At the r2SCAN+rVV10 level, InSe3 in P1 shows an average second-order on-site IFC of In atoms of 129 N/m and an average second-order on-site IFC of Se atoms of 107 N/m.

At the r²SCAN level, trigonal Ba$_5$Rh$_2$O$_9$ (barium rhodium oxide) in No. 150 shows an average second-order on-site IFC of Ba atoms of 95 N/m, an average second-order on-site IFC of Rh atoms of 492 N/m and an average second-order on-site IFC of O atoms of 124 N/m.

According to r²SCAN, Mn2Ga5 in P4/mbm has an average second-order on-site IFC of Mn atoms of 125 N/m and an average second-order on-site IFC of Ga atoms of 101 N/m.

At the r²SCAN level, orthorhombic ordered Sn$_{0.5}$Ge$_{0.5}$O$_2$ in No. 65 shows an average second-order on-site IFC of Sn atoms of 470 N/m, an average second-order on-site IFC of Ge atoms of 369 N/m and an average second-order on-site IFC of O atoms of 265 N/m.

According to r2SCAN+rVV10, cubic BiNa$_3$ has an average second-order on-site IFC of Na atoms of 26 N/m and an average second-order on-site IFC of Bi atoms of 47 N/m.

At the r2SCAN+U+rVV10 level, Cs4Mn3Cl10 in I4/mmm shows an average second-order on-site IFC of Cs atoms of 32 N/m, an average second-order on-site IFC of Mn atoms of 77 N/m and an average second-order on-site IFC of Cl atoms of 50 N/m.

At the r²SCAN level, trigonal SnMgTeO$_6$ in No. 163 shows an average second-order on-site IFC of Mg atoms of 210 N/m, an average second-order on-site IFC of Sn atoms of 348 N/m, an average second-order on-site IFC of Te atoms of 753 N/m and an average second-order on-site IFC of O atoms of 247 N/m.

According to r²SCAN, monoclinic Cd$_2$Si$_2$As$_3$P in No. 5 has an average second-order on-site IFC of Cd atoms of 91 N/m, an average second-order on-site IFC of Si atoms of 209 N/m, an average second-order on-site IFC of As atoms of 171 N/m and an average second-order on-site IFC of P atoms of 181 N/m.

According to r²SCAN, B2 AlRh has an average second-order on-site IFC of Rh atoms of 200 N/m and an average second-order on-site IFC of Al atoms of 152 N/m.

According to r²SCAN, tetragonal Ag$_2$CdO$_4$ (silver cadmium oxide) in No. 141 has an average second-order on-site IFC of Ag atoms of 386 N/m, an average second-order on-site IFC of Cd atoms of 127 N/m and an average second-order on-site IFC of O atoms of 187 N/m.

According to r²SCAN, tetragonal Ni$_3$P has an average second-order on-site IFC of Ni atoms of 144 N/m and an average second-order on-site IFC of P atoms of 221 N/m.

According to r²SCAN, rhombohedral TlBS$_2$ in No. 166 has an average second-order on-site IFC of Tl atoms of 25 N/m, an average second-order on-site IFC of B atoms of 243 N/m and an average second-order on-site IFC of S atoms of 181 N/m.